Computed values

formula  space group  system  functional  remark  result
the aqueous cleavage of the Si-O bond of Si(OSiH3)2(CH3)-OSiH3 (a cluster model of a low-k organosilicate) by HF with HCl  -  3 further explicit waters, etchant at 1 mol/L, its parts already together, associative path  PBE0-D3(BJ)/SMD//B3LYP-D4  this method missed its lab check; the change with temperature is unreliable  base-10 logarithm of the per-bond Eyring rate in s⁻¹ at 80 °C and a pre-associated etchant concentration of 1 mol L⁻¹ -1.4
the gas-phase dissociative ionization e⁻ + CdO → Cd⁺ + O + 2 e⁻  -  -  r2SCAN-D4//ωB97X-D3(BJ)  not checked against measurements; the neutral has a lower form  thermochemical threshold at 0 K 9.94 eV
isolated system of two neutral manganese atoms  -  lowest state found, E(AB) − E(A) − E(B)  scalar-relativistic LDA  not checked against measurements  energy relative to the separated atoms at R = 1.8 Å -0.731 eV; energy relative to the separated atoms at R = 2 Å -0.727 eV; energy relative to the separated atoms at R = 2.2 Å -0.769 eV; energy relative to the separated atoms at R = 2.4 Å -1.067 eV
Ni2Si (dinickel silicide)  Pnma, no. 62  Ni_i center, near-⟨001⟩ Ni-Ni split interstitial on the Ni site  r2SCAN + dilute-defect thermodynamics  not checked against measurements  effective formation energy at 300 °C in the stoichiometric crystal 3.33 eV; E_f^eff (300 °C, 0.2 at.% excess Ni) 3.04 eV; E_f^eff (300 °C, 0.2 at.% excess Si) 4.20 eV
bare TiN(100)  -  tetrakis(dimethylamido)hafnium adsorbed on a full inhibitor layer of aniline (bound by aniline → C6H6N* + ½ H2; 4.5 per nm²), less one molecule per cell,, 1.78 nm² cell  r2SCAN+rVV10  not checked against measurements  adsorption energy for molecular (undissociated) adsorption, negative if favourable -0.70 eV
4H-carborundum  P63mc, no. 186  V_Si-B_Si pair, Si(h)–Si(h) pair, M = 2 μB (q = -1), M = 3 μB (q = -2), metastable at q = -1  HSE06 + one-dimensional multiphonon theory  may be a broken-symmetry spin state; the spin is unsure; the pair isn't bound at some charges; other routes probably dominate; such values missed their lab check badly, and real capture can be far faster  hole trapping cross-section at 300 K, direct multiphonon mechanism, trap charge -2 before capture 1.7e-23 cm²; hole trapping cross-section at 150 K, direct multiphonon mechanism, trap charge -2 before capture 1.6e-23 cm²; hole trapping cross-section at 450 K, direct multiphonon mechanism, trap charge -2 before capture 3.6e-23 cm²; hole trapping coefficient at 300 K via direct multiphonon emission, trap charge state -2 prior to capture 1.5e-16 cm³/s; activation energy of the hole capture cross section near 300 K for charge state -2 0.03 eV
AlN(0001) terminated by 75% Al-NH2 and 25% Al-NH3, following the surface step N-H(s) + MoO2Cl2 → N-MoO2Cl(s) + HCl  -  H2 adsorbed, 1.00 nm² supercell, gas pressure 10 Pa  transition-state theory on rev-vdW-DF2//r2SCAN+rVV10  not checked against measurements; the polar slab has an unscreened field; the precursor's own reaction is doubtful; the reference surface relaxed to a lower form  common logarithm of the fraction of sites occupied by the intact molecule at equilibrium at 250 °C, disregarding reactions -7.4
GaN (wurtzite)  -  biaxially strained (-3%) (0001) film, coherent polarization reversal through the layered hexagonal phase  HSE06 on r2SCAN+rVV10 geometries  not checked against measurements  polarisation switching barrier 696.8 meV per formula unit